Calculated properties

- interfacial Co in the Ir(111)/bcc-Ta(110) coincidence-lattice supercell, substituting for Ir 1.2 Å from the interface plane, one solute atom per 0.77 nm², matched at 6:5 surface cells, rotated by 19.5°, Ta strained by 0.8% and -1.3%: DFT (r2SCAN) (remark: not checked against measurements; an idealized interface, with no sites tried inside the Ta) ΔE_seg (bulk Ir substitutional reference, negative = exothermic segregation) 0.14 eV
- the reaction Al(CH3CH(CH2)CH3)Cl2* → Al(CH3CH(CH2)CH3)Cl* + Cl* on Al/Ru-terminated RuAl(110): rev-vdW-DF2 (remark: this method missed its lab check) activation energy (Ea) relative to the adsorbed reactant state 0.21 eV, transition-state level on the energy profile, with the gas-phase reactant as zero -2.35 eV
- W (Im-3m, no. 229), kink in a step parallel to the [1-11] direction on the (110) facet, unreconstructed, from the vicinal (11 7 -2) surface with kinks 7.3 Å apart and terraces 8.7 Å wide, mean over the W atoms with 10 neighbours within 3.28 Å: DFT (PBEsol) outward relaxation perpendicular to the vicinal surface relative to the bulk-terminated position -0.07 angstrom, mean signed deviation of bond lengths from their bulk values -1.2 %, centre of the occupied d band (εd − EF) -2.46 eV
- hydroxylated m-ZrO2(001) at a bridging OH coverage of 7.5 nm⁻², surface O atom (bonded to H and 2 Zr, and to Hf of the adsorbate; 0.2 Å above the adsorbate-free surface's top heavy atom) beside the adsorbed product of the step O-Hf(C5H5)(NMe2)2* + H2O → O-Hf(C5H5)(NMe2)(OH)* + HNMe2 (earlier: HfCp(NMe2)3 binds at O-H and loses NMe2 as HNMe2), coverage 0.93 per nm²: PBEsol ΔSCF on r²SCAN+rVV10 geometries (remark: its lab check passed, but had no case like this; the product may have lower forms) O 1s binding energy (referenced to the vacuum level of the adsorbate-free surface, calibrated to one measured line) 537.24 eV, O 1s relative binding energy (substrate line set to zero) 2.10 eV
- amorphous indium gallium zinc oxide with an atomic ratio of In:Ga:Zn = 2:1:3, In atom (bonded to 5 O; 3.99 Å from the defect) at interstitial H (charge +1; as a hydroxyl; nearest metals Zn at 2.3 Å, Zn at 2.5 Å, Zn at 2.5 Å, Zn at 2.6 Å and Ga at 2.8 Å): DFT (r2SCAN) (remark: such values missed their lab check, which had only other elements; a learned potential made the glass) C_Q(¹¹⁵In) 206 MHz, quadrupole asymmetry parameter η 0.88
- silicon dangling bond backed by two Si and one Ge near the interface of HfO2/SiO2 on Si0.75Ge0.25(001) biaxially strained to Si, 0.4 Å into the Si0.75Ge0.25 from interface 1, the upper (001) face of Si0.75Ge0.25 against SiO2, total charge 0, reaction: Si• + HCl → Si-Cl + H: LC-ωPBE (remark: one path at one site in one model; the released atom ends up bonded, not free; an end point may not be fully relaxed; not checked against measurements) energy of the reaction-path starting point relative to the neutral dangling bond and HCl at infinite separation -0.42 eV, energy at the top of the minimum-energy path relative to the unreacted neutral dangling bond and isolated HCl 1.24 eV
- amorphous In2O3, In atom (neighbours O at 2.09, 2.13, 2.13, 2.16, 2.41 and 2.62 Å; nearest metal In at 3.06 Å; 2.49 Å from the defect) at an O vacancy (charge +2; the missing O was bonded to 4 In; nearest metals In at 2.3 Å, In at 2.5 Å, In at 2.5 Å, In at 2.7 Å and In at 3.7 Å): HSE06 on r²SCAN geometries (remark: such values missed their lab check, which had only other elements; a learned potential made the glass) C_Q(¹¹⁵In) -182 MHz, quadrupole asymmetry parameter η 0.24
- bare GaN(10-10), reaction InMe3 → InMe2* + Me* (dissociative adsorption), 0.99 nm² cell: r²SCAN+rVV10 (remark: this method missed its lab check on barriers; a lower path may exist; no saddle was found; the barrier from the intact adsorbed state is unknown) activation barrier from the start of the path 0.00 eV
- Ru (P63/mmc), B-H pair (interstitial B and interstitial H), 96-site supercell, 4.26 Å apart, sharing no host neighbours, B beside 6 Ru, H beside 6 Ru: DFT (r2SCAN) (remark: not checked against measurements) binding energy (positive for attraction) 0.021 eV
- gas-phase protolysis Pt(MeCp)(CH3)2Cl + HCl → Pt(MeCp)(CH3)Cl2 + CH4: transition-state theory with Eckart tunneling on ωB97M-V//ωB97X-D3(BJ) (remark: this method missed its lab check on rates) log10 of the per-collision reaction probability at 100 °C in the high-pressure limit -22.4, log10 of the per-collision reaction probability at 200 °C in the high-pressure limit -18.6, log10 of the per-collision reaction probability at 300 °C in the high-pressure limit -16.2, log10 of the per-collision reaction probability at 400 °C in the high-pressure limit -14.4
- OsSi (Pm-3m), free-standing 2.29 nm thick (110) film, 11 atomic layers: PBEsol on rescaled r²SCAN geometries (remark: this method missed its lab check on elements' work functions) electron work function 5.14 eV
- Al(iPr-amd) adsorbed on Al/Cu-terminated η2-CuAl(001) (axes b < c < a), iPr-amd: N,N'-diisopropylacetamidinate: RPBE//rev-vdW-DF2 (remark: the same calculation in rev-vdW-DF2 missed its lab check) E_f (vs. Al(s), CH4(g), NH3(g), H2(g)) 8.22 eV